ordered BeSn0.5Ge0.5P2 in I-4 by HSE → m_h* (harmonic average over directions) 0.255 m_e
NiHfAs2 in Pnma, (001) surface, 6.5 Å film by SevenNet-0 (machine-learned potential) → surface energy σ 0.88 J/m²
NaBaIrH6 in F-43m, neutral Ba vacancy, 72-atom cell by GGA-PBEsol → M_tot per cell 2 μB, maximum atom-resolved spin moment 0.235 μB
ordered GaP0.25As0.5Sb0.25 in Amm2, neutral As-on-P antisite defect, 32-atom supercell, elemental reference states by SevenNet-0 (machine-learned potential) → energy of formation 0.10 eV
Sc2Zr3N4 in P-3m1, Ti incorporated on the Sc sublattice, 1 of 8 replaced by MS-PBEl (remark: doubtful: it includes the strain energy of another functional's geometry) → ΔE_sub 0.78 eV
Pt7Ag in Fm-3m, neutral Ag-on-Pt antisite defect (next to 12 Pt), Pt-rich environment, 32 atoms per supercell by r2SCAN+SOC → energy of formation 0.32 eV
VMoCu10 in C2/m by LDA → DOS near E_F (about ±0.4 eV) 0.828 states/eV per atom, electron spin polarization in an energy window around E_F 12.74 %, maximum atom-resolved spin moment 1.591 μB
HfTi3Pd2 in P4mm, (110) surface, 8.8 Å film by r2SCAN+rVV10 → calculated VBM–CBM gap 0.00 eV
FeOs3In12 in Amm2 by PET-OMat-S (machine-learned potential) → atomic volume 22.8 Å^3/atom
Au5In2 in C2/c, (001) facet, 11.3 Å thin film by HSE (remark: doubtful: it includes the strain energy of another functional's geometry) → surface energy σ 0.85 J/m²
TiNi2Cu in P4/mmm, (110) facet, 6.4 Å thin film by r²SCAN → surface energy σ 1.88 J/m²
Ir3Ge in I4/mcm by HSE → DOS near E_F (about ±0.4 eV) 0.414 states/eV per atom